rev-vdW-DF2 run on SnBiSbTe4, sheet, two layers, parallel, Te over Te (remark: doubtful) finished: E_vac − E_VBM = 5.17 eV
PBE run on orthorhombic PdGe finished: density of states N(E) averaged over approximately EF ± 0.4 eV = 0.300 states/eV per atom
r2SCAN run on NaAgSe (P4/nmm), 1 + 1 superlattice finished: direction-averaged hole mass mh (harmonic mean) = 0.394 m₀
LDA run on PbHgTe2, sheet, two layers, parallel, Te over a hollow finished: computed Eg^dir = 0.416 eV